First-principles data

PET-OMat-S (machine-learned potential) gives silver gallium sulfide [P3m1] (-1.5% uniaxial strain along [11-20]) an energy relative to the unstrained cell of -8.846 meV/atom and a uniaxial stress, positive in tension of 1.914 GPa.

PET-OMat-S (machine-learned potential) predicts that V2TiHfN4 [Pmm2] (-0.8% uniaxial strain along [001]) has an energy relative to the unstrained cell of 0.697 meV/atom and a uniaxial stress, positive in tension of -2.913 GPa.

PET-OMAD-S (machine-learned potential) gives Y2NiPdAs2 [Pmc21] (-0.8% uniaxial strain along [010]) an energy relative to the unstrained cell of 0.500 meV/atom and a uniaxial stress, positive in tension of -1.098 GPa.

SevenNet-l3i5 (machine-learned potential) gives CuVO3 [Im-3] (-3% biaxial strain in the (001) plane, other dimensions held) an energy relative to the unstrained cell of 26.41 meV/atom and a mean in-plane stress, positive in tension of -15.85 GPa.

GGA-PBEsol predicts that Ag2Cs3I [P4/mmm] (-1.5% uniaxial strain along [100]) has an energy relative to the unstrained cell of 0.485 meV/atom and a uniaxial stress, positive in tension of -0.223 GPa.

PET-MAD-S 1.6 (machine-learned potential) gives zinc-blende MgSe [F-43m] (+2.25% shear strain between [001] and [110]) an energy relative to the unstrained cell of 1.168 meV/atom and a shear stress of 0.602 GPa.

LDA predicts that MoCu2Se4 [I-42m] (+1.2% shear strain between [100] and [001]) has an energy relative to the unstrained cell of 0.109 meV/atom and a shear stress of 0.140 GPa.

PET-OMat-S (machine-learned potential) predicts that InCuPd2 [P4/mmm] (+2% biaxial strain in the (110) plane) has an energy relative to the unstrained cell of 8.077 meV/atom and a mean in-plane stress, positive in tension of 4.049 GPa.

SevenNet-0+D3(BJ) (machine-learned potential) gives Al2TaNbO8 [Cm] (-1% biaxial strain in the (100) plane) an energy relative to the unstrained cell of 2.336 meV/atom and a mean in-plane stress, positive in tension of -3.149 GPa.

EAM (force field) predicts that A15 AlMo3 (-2% uniaxial strain along [111]) has an energy relative to the unstrained cell of 4.637 meV/atom and a uniaxial stress, positive in tension of -4.432 GPa.

rigid-ion Morse (force field) predicts that tetragonal CaTiO3 [I4/mcm] (-2.25% uniaxial strain along [001], other dimensions held) has an energy relative to the unstrained cell of 6.076 meV/atom and a uniaxial stress, positive in tension of -7.979 GPa.

Stillinger-Weber (force field) gives HgCdZn3SeTe4 [Pm] (+3% uniaxial strain along [010]) an energy relative to the unstrained cell of 4.600 meV/atom and a uniaxial stress, positive in tension of 1.735 GPa.

SCAN+rVV10 predicts that Bi8Te3 [R-3m] (-2% uniaxial strain along [0001]) has an energy relative to the unstrained cell of 1.371 meV/atom and a uniaxial stress, positive in tension of -0.706 GPa.

PET-OMat-S (machine-learned potential) gives InLi6Ba2 [P-3m1] (+1.5% uniaxial strain along [0001]) an energy relative to the unstrained cell of 0.421 meV/atom and a uniaxial stress, positive in tension of 0.301 GPa.

MACE-MPA-0 (machine-learned potential) gives Al2Pd5U [I4/mmm] (+1.5% biaxial strain in the (110) plane) an energy relative to the unstrained cell of 3.172 meV/atom and a mean in-plane stress, positive in tension of 2.174 GPa.

GGA-PBEsol predicts that Sr3Hg2P4 [C2/m] (+2% biaxial strain in the (010) plane) has an energy relative to the unstrained cell of 5.807 meV/atom and a mean in-plane stress, positive in tension of 1.950 GPa.

PET-OMAD-S (machine-learned potential) gives SiSn [P63mc] (+3% biaxial strain in the (0001) plane, other dimensions held) an energy relative to the unstrained cell of 19.61 meV/atom and a mean in-plane stress, positive in tension of 3.615 GPa.

GGA-PBEsol predicts that Sn3SeTe2 [C2/c] (-1.6% biaxial strain in the (001) plane) has an energy relative to the unstrained cell of 3.256 meV/atom and a mean in-plane stress, positive in tension of -1.072 GPa.

PET-OMat-S (machine-learned potential) gives CoNiAgSb4 [C2/m] (-0.5% biaxial strain in the (010) plane) an energy relative to the unstrained cell of 0.341 meV/atom and a mean in-plane stress, positive in tension of -0.528 GPa.

r²SCAN predicts that IrSiP [Pmn21] (+1.5% biaxial strain in the (010) plane, other dimensions held) has an energy relative to the unstrained cell of 9.288 meV/atom and a mean in-plane stress, positive in tension of 6.360 GPa.

LAK gives InFeRuNb [F-43m] (+3% biaxial strain in the (001) plane) an energy relative to the unstrained cell of 28.78 meV/atom and a mean in-plane stress, positive in tension of 9.579 GPa.

B3LYP predicts that Mg6Si2NF [Fm-3m] (+1.6% biaxial strain in the (111) plane) has an energy relative to the unstrained cell of 3.444 meV/atom and a mean in-plane stress, positive in tension of 2.233 GPa.

MACE-MPA-0 (machine-learned potential) predicts that A15 V3Ir [Pm-3n] (-2.4% biaxial strain in the (110) plane) has an energy relative to the unstrained cell of 19.90 meV/atom and a mean in-plane stress, positive in tension of -10.35 GPa.

r²SCAN predicts that ZnHg4SeTe4 [R3m] (+0.5% uniaxial strain along [0001]) has an energy relative to the unstrained cell of 0.099 meV/atom and a uniaxial stress, positive in tension of 0.275 GPa.